Formula; Space group; Case; Theory; Result
layered hexagonal AlN; -; -; PBE; total energy per atom referenced to the zinc-blende (B3) structure 89.87 meV/atom
L12 Al₃Sc; -; 8 GPa; PBEsol; "density of states within about 0.2 eV of the Fermi energy 0.295 states/eV per atom; average electron speed at the Fermi level 7.755 10⁵ m/s"
ordered Hf₀.₅Zr₀.₅O₂; #166; 1.5 GPa; PBEsol; directionally averaged hole effective mass (harmonic mean) 0.703 m_0
V₂Sn₂Te₅; #164; at the lattice parameters of Ge₂V₂Te₅; rVV10; "density of states within about 0.2 eV of the Fermi energy 0.755 states/eV per atom; spin polarization near the Fermi level 91.02 %; largest single-site spin moment (m_max) 2.028 Bohr magnetons"